DFT results

Ba$_{3}$SiSe$_{5}$ (I4/mcm, No. 140); LDA (remark: doubtful: it includes the strain energy of another functional's geometry); formation energy per atom -1.57 eV atom⁻¹
Ga3Al2N4Sb (R3m); LDA (remark: doubtful: it includes the strain energy of another functional's geometry); formation energy per atom -0.90 eV atom⁻¹
MgSn$_{4}$Se$_{2}$Te$_{3}$ (R3m, No. 160); PBEsol; formation energy per atom -0.46 eV atom⁻¹
thallium lead iodide (I4/mcm, No. 140); LDA (remark: doubtful: it includes the strain energy of another functional's geometry); formation energy per atom -0.76 eV atom⁻¹